DFT results

Formula  Symmetry  System  Theory  Remark  Result
Sc3Ni7B2  C2/m  Co substituting for Ni (site 3 of 3), 1 in 21  DFT-PBEsol  -  unit-cell parameter a 8.416 angstrom; unit-cell edge length b 4.864 angstrom; lattice constant c 7.433 angstrom; mean dopant–neighbour distance over the 2 closest atoms 1.981 angstrom; per-atom volume change ΔV/V_0 -0.141 %
Ag6Te2Se6BrCl  R3m  -  DFT-r2SCAN  -  average volume per atom 28.3 A^3/atom
(110) intermetallic ScPd5Zn4 surface  P4/mmm  9.0 Å film  SOGGA  -  near-Fermi-level density of states (DOS, window half-width ≈ 0.2 eV) 0.339 states/eV per atom
ordered LaAgSi0.5Sn0.5  P3m1  -  DFT-PBEsol  -  unit-cell parameter a 4.636 angstrom; lattice constant c 7.757 angstrom; crystal density 7.364 g/cc; average nearest-neighbor distance 2.864 angstrom; minimum interatomic distance 2.712 angstrom
intermetallic MnCo8  I4/mmm  -  DFT-HSE06  -  near-Fermi-level density of states (DOS, window half-width ≈ 0.2 eV) 0.409 states/eV per atom; spin polarization near E_F -52.83 %; highest spin magnetic moment among all atomic sites 3.865 μ_B
Rh4CuZnGa2  P4/mmm  Pb substituting for Ga (site 2 of 2), 1 in 8  PET-OMAD-S (machine-learned potential)  -  energy of substitution 1.83 eV
InSbO3  R3m  -  DFT-PBEsol  without LO-TO splitting  top zone-centre optical mode 664 cm-1
(10-10) intermetallic Y6Ga2Al surface  P-62m  6.7 Å film  DFT-r2SCAN  -  specific surface energy 1.07 J m-2
zinc gallium tin nitride ZnGa2SnN4  I-4  neutral zinc-on-tin antisite, 40-atom cell  DFT-r2SCAN  doubtful: the moment doesn't fit the electron count, so bands are partly filled on this k-mesh  cell spin magnetic moment 1.185 μ_B; highest spin magnetic moment among all atomic sites 0.152 μ_B
Hf4PtGa3  Pmm2  neutral Ga-on-Pt antisite, 32-atom cell  DFT-r2SCAN  -  average outward displacement of the defect's nearest neighbors 0.029 angstrom; largest displacement of a host atom 0.067 angstrom
intermetallic Hg2Mo2Ni3Ir  I4mm  -  DFT-r2SCAN  -  crystal density 13.67 g/cc; average nearest-neighbor distance 2.656 angstrom; unit-cell parameter a 3.911 angstrom; lattice constant c 15.26 angstrom; average distance d_avg from Ir to the 12 nearest atoms 2.771 angstrom; average distance d_avg from Ni to the 12 nearest atoms 2.737 angstrom
yttrium ruthenium oxide Y7RuO12  P1  middle pair  DFT-PBEsol  -  cell spin magnetic moment 2 μ_B; highest spin magnetic moment among all atomic sites 0.755 μ_B
(110) intermetallic Ti2Fe surface  I4/mmm  6.3 Å film  HSE12  -  work function φ 4.20 eV
AlCdSbSe  R3m  bismuth-on-antimony substitution, 1 in 16  DD-RSH-CAM  -  calculated max. energy gap near E_F 1.320 eV; calculated highest occupied to lowest unoccupied eigenvalue gap 1.320 eV
barium thorium sulfide Ba2ThS6  P42/nmc  (100)-oriented surface, 5.5 Å film  DFT-HSE06  -  conduction band minimum below the vacuum level 2.19 eV
(10-10) intermetallic LaPdCd surface  P-62m  13.2 Å film  DFT-r2SCAN  -  specific surface energy 1.13 J m-2